compound  system  method  remark  harmonic freq. (intensity-weighted avg.) [cm-1]
SiO2(101) (α-cristobalite, 4.9 single silanols/nm²)  band of the bend of OH bonded to Hf and Si (mixed with the Si-O stretch of OH bonded to Si; bend of OH bonded to Si; 2 modes per cell) at the reacting site before the step Hf-O-H* + Zr(NMe2)4 → Hf-O-Zr(NMe2)3* + HNMe2 (earlier: HfCl4 binds at O-H and loses Cl as HCl, then H2O replaces the grafted group's Cl with OH, releasing HCl (three times)), 1.6 nm² surface cell  r2SCAN+rVV10  such values missed their lab check in r2SCAN+rVV10  1005